{"compound": "trigonal PtCo", "space_group": "P3̄m1", "method": "SCAN", "N(E) within ~0.2 eV of E_F [states/eV per atom]": 0.714, "average Fermi velocity [10⁵ m/s]": 4.577, "spin polarization around the Fermi energy [%]": -50.65, "highest spin magnetic moment among all atomic sites [μ_B]": 2.080, "experiment": "PtCo (CuAuI type, P4/mmm): ordered moment 1.6 μB (for Co, atomically ordered)"}
{"compound": "monoclinic In₂Ni₄Au₃", "space_group": "C2/m", "system": "(001) biaxial strain, ε = -2%", "method": "DFT (PBEsol)", "N(E) within ~0.2 eV of E_F [states/eV per atom]": 0.452, "E_strained − E_unstrained [meV/atom]": 9.614, "average in-plane stress (tensile positive) [GPa]": -5.434}
{"compound": "orthorhombic TaMo₂TiSi₄", "space_group": "Pmm2", "system": "+2.4% biaxial (100) strain at constant perpendicular cell length", "method": "HSE06 hybrid DFT", "remark": "doubtful", "N(E) within ~0.2 eV of E_F [states/eV per atom]": 0.273}
{"compound": "tetragonal WTi₂C₂", "space_group": "P4/mbm", "method": "rev-vdW-DF2", "N(E) within ~0.2 eV of E_F [states/eV per atom]": 0.262}
{"compound": "orthorhombic Al₂ZnPd₅", "space_group": "Cmmm", "method": "r2SCAN meta-GGA", "N(E) within ~0.2 eV of E_F [states/eV per atom]": 0.190}
{"compound": "SrIr2SiGe", "space_group": "I4mm", "method": "DFT-LDA", "N(E) within ~0.2 eV of E_F [states/eV per atom]": 0.274}
{"compound": "tetragonal CuSc₂O₄", "space_group": "I4/mmm", "method": "PBEsol+SOC", "N(E) within ~0.2 eV of E_F [states/eV per atom]": 0.088}
{"compound": "cubic In₂La₆C", "space_group": "Fm3̄m", "method": "DFT-LDA", "N(E) within ~0.2 eV of E_F [states/eV per atom]": 1.074}
{"compound": "rhombohedral Al₃CoW₂", "space_group": "R3̄m", "system": "(0001) biaxial strain, ε = -1.5%", "method": "MGGAC", "N(E) within ~0.2 eV of E_F [states/eV per atom]": 0.272}
{"compound": "tetragonal Mn₃CrV₄", "space_group": "P4/mmm", "method": "DFT (PBEsol)", "N(E) within ~0.2 eV of E_F [states/eV per atom]": 0.643}
{"compound": "L10 RhMn", "system": "constrained to the VRh lattice", "method": "BEEF-vdW", "N(E) within ~0.2 eV of E_F [states/eV per atom]": 1.349, "average Fermi velocity [10⁵ m/s]": 3.492, "spin polarization around the Fermi energy [%]": 23.98, "highest spin magnetic moment among all atomic sites [μ_B]": 3.295, "experiment": "unstrained RhMn (tetragonal CuAu (L1_0) type, P4/mmm): ordered moment 2.3 μB (for Mn, 77 K, neutron diffraction)"}
{"compound": "monoclinic ordered CoSi₀.₅Ge₀.₅", "space_group": "P2₁", "system": "constrained to the Ru₂SiGe lattice", "method": "HISS", "N(E) within ~0.2 eV of E_F [states/eV per atom]": 0.111}